Computed values

| Crystal | Space group | System | Theory | Remark | Surface energy [J m⁻²] |
|---|---|---|---|---|---|
| α-Sr2VO4 | I4/mmm | (001) surface, 12.6 Å film | rev-vdW-DF2 | doubtful: it includes the strain energy of another functional's geometry | 0.81 |